DFT results

A neutral W antisite on the Ta site (W_Ta) in ordered Ta0.5Nb0.5W in Fm-3m (simulation box of 32 atoms) was studied in HSE12s, where its electronic density of states near the Fermi level (within about 0.4 eV) equals 0.654 states/eV per atom.
Within rev-vdW-DF2, Ga incorporated on the Ge sublattice (Ga_Ge) (site 1 of 3) in ordered SrSi0.25Ge0.75 in Pmm2 (substituted fraction x = 1/12) is found to have an electronic density of states near the Fermi level (within about 0.4 eV) of 0.395 states/eV per atom.
Within LDA, Mg incorporated on the In sublattice (Mg_In) in La4InGa2 in R-3m (substituted fraction x = 1/4) is found to have an electronic density of states near the Fermi level (within about 0.4 eV) of 0.949 states/eV per atom.
Within PBEsol, Cd incorporated on the Ga sublattice (Cd_Ga) in ordered In1.5Ga0.5NAs in Amm2 (substituted fraction x = 1/4) is found to have an electronic density of states near the Fermi level (within about 0.4 eV) of 0.206 states/eV per atom.
Within HSE06, a neutral Sc antisite on the Ni site (Sc_Ni) in MgSc2Ni in P4/mmm (simulation box of 32 atoms) is found to have an electronic density of states near the Fermi level (within about 0.4 eV) of 0.554 states/eV per atom.
Pt incorporated on the Co sublattice (Pt_Co) (site 5 of 5) in Fe2Co5Ni3 in P3m1 (dopant: Pt, 5%) was studied in PBEsol, where its electronic density of states near the Fermi level (within about 0.4 eV) equals 1.355 states/eV per atom, its spin polarization near the Fermi level equals -33.49 %, its total spin moment m_s of the cell equals 55.45 Bohr magnetons and its largest local spin magnetic moment μ_spin equals 2.271 Bohr magnetons.
A neutral vacant Ga site (Va_Ga) in SrZn3Ga in I4mm (simulation box of 25 atoms) was studied in PBEsol, where its electronic density of states near the Fermi level (within about 0.4 eV) equals 0.453 states/eV per atom.
Na2TcI6 in R-3 was studied in OFR2, where its electronic density of states near the Fermi level (within about 0.4 eV) equals 0.847 states/eV per atom.